{"compound": "RbSmC2O6 (001) surface", "space_group": "C2/c, No. 15", "system": "13.3 Å film", "method": "PBEsol", "work function [eV]": 5.41}
{"compound": "CaCu2O3", "space_group": "Pmmn, No. 59", "system": "Zr-on-Ca substitution (Zr_Ca), 1 in 8", "method": "HSE06", "density of states within about 0.4 eV of the Fermi level [states/eV per atom]": 0.173}